DFT results

formula & space group & theory & longitudinal sound velocity vl (polycrystalline) [km s⁻¹] & transverse elastic wave velocity in the polycrystal [km s⁻¹] & θD from the mean sound velocity [K] \\
\hline
GaAl2As3 & Cmc21 & GGA-PBEsol & 5.427 & 3.041 & 354.4 \\